Computed values

Within r²SCAN, a neutral oxygen vacancy defect (4-fold site) in ScNiAlO4 in Imma (28-atom cell) (remark: not the ground state; doubtful: the result may have an error that comes from the set-up or the analysis) is found to have a mean outward shift of the defect site's first shell of neighbours of -0.063 Å.

A (110) slab of Fe2HfF8 in I-42m (3.5 Å film) was studied in r²SCAN+rVV10 (remark: doubtful: the cell isn't fully relaxed), where its largest spin moment on one atom equals 3.391 μB.

The neutral oxygen interstitial in TiMo3S8 in Pmm2 (24-atom cell) was studied in GFN1-xTB (tight binding), where its density of states within about 0.4 eV of the Fermi level equals 0.343 states/eV per atom.

CuAg2O in C2/m was studied in r²SCAN+D4 (remark: doubtful: it includes the strain energy of another functional's geometry), where its energy of formation equals -0.2 eV per atom.

Within r²SCAN, a thin film exposing the (10-10) face of MgZn2O3 (about 10 Å thick ({211} on the underlying cubic axes)) is found to have an electron affinity of 5.1 eV.

Within PBEsol, a (010) slab of yttrium niobate in P2/c (16.2 Å film) is found to have an ionization potential of 7.1 eV.

Within HSE06, a neutral aluminum self-interstitial in MgAl2Se4 in I-4 (35-atom cell) is found to have a calculated widest gap near the Fermi level of 1.329 eV, a calculated gap between filled and empty levels of 0.614 eV, a net spin moment of the cell of 1 μB and a largest spin moment on one atom of 0.235 μB.

Within rMS-RPBEl, tin on the titanium site in Ba3ScTi2O9 in P-3m1 (1 in 4) (remark: doubtful: it includes the strain energy of another functional's geometry) is found to have a substitution energy of 4.6 eV.

Within r²SCAN+D3(BJ)-ATM, the (010) surface of UMoC2 in Pnma (7.9 Å film) is found to have a surface energy of 3.3 J/m².

A neutral bismuth vacancy defect in Pd3Bi2S2 in I213 (28-atom cell) was studied in r²SCAN, where its mean outward shift of the defect site's first shell of neighbours equals 0.267 Å and its largest shift of a host atom equals 0.270 Å.

Lithium on the silver site (14-fold site) in La4PdAg3 in P4/mmm (1 in 12) was studied in HSE06, where its density of states within about 0.4 eV of the Fermi level equals 0.744 states/eV per atom.

Y2ScZn in P4mm was studied in PBEsol, where its density of states within about 0.4 eV of the Fermi level equals 1.251 states/eV per atom.

Ti3Pd5 in P4/mmm was studied in optPBE-vdW, where its density of states within about 0.4 eV of the Fermi level equals 0.807 states/eV per atom.

The (11-20) surface of Cd2Hg2SSe3 in P3m1 (6.4 Å film) was studied in HSE06, where its calculated smallest direct gap equals 2.319 eV.

A (11-20) slab of Ru5RhPt2 in P3m1 (6.8 Å film) was studied in PBEsol, where its density of states within about 0.2 eV of the Fermi level equals 1.388 states/eV per atom.

Within HSE06, tin on the gallium site (next to 3 As and 1 P) in Ga3Al2P2As3 in C2 (1 in 9) (remark: doubtful: the cell isn't fully relaxed) is found to have a substitution energy of 2.0 eV.